crystal, space group, theory, ⟨ε∞⟩, direction-averaged n(0), refractive index difference ne − no
Na2SrSe2, "P-3m1, no. 164", r2SCAN, 4.012, 2.003, -0.026